First-principles data

Crystal & System & Theory & Remark & Result \\
\hline
the reaction MoCp(CO)(NO)* → MoCp(CO)* + NO* on Mo(321) & - & harmonic transition-state theory on optB88-vdW//rev-vdW-DF2 & the same calculation in rev-vdW-DF2 missed its lab check on barriers; the barrier may be far too high, as the path may not begin at the reactant's lowest pose & log10 of the forward rate constant in s⁻¹ (200 °C) 6.4; log10 of the forward rate constant in s⁻¹ (300 °C) 7.5; log10 of the forward rate constant in s⁻¹ (400 °C) 8.4; log10 of the backward rate constant in s⁻¹ (300 °C, per site at unit coverages) 4.6 \\
reaction Ru(C2H5)Cp(CO)2* → RuCp(CO)2* + C2H5* on Ru(0001) precovered with 5.0 O per nm² & 1.59 nm² cell & harmonic transition-state theory on r²SCAN+rVV10//rev-vdW-DF2 & the same calculation in rev-vdW-DF2 missed its lab check on clean surfaces' barriers; may be too fast, as any rise to the separated fragments isn't counted & log10 of the forward rate constant in s⁻¹ (200 °C) 6.7; log10 of the forward rate constant in s⁻¹ (300 °C) 7.8; log10 of the forward rate constant in s⁻¹ (400 °C) 8.6; log10 of the reaction probability per collision from the gas (300 °C, if the layer doesn't block it) 0.0 \\